Calculated properties

Compound	Space group	System	Method	Surface energy [J/m²]
trigonal ZnSiCl	P-3m1	(0001) surface	r²SCAN+rVV10	0.11
tetragonal ScV4	P4/nmm	(001) surface	DFT-PBE	0.93
AcPt2Pb	Pmma	(001) surface	r²SCAN+rVV10	0.63
ZrPd2	I4/mmm	(110) surface	DFT-r2SCAN	1.51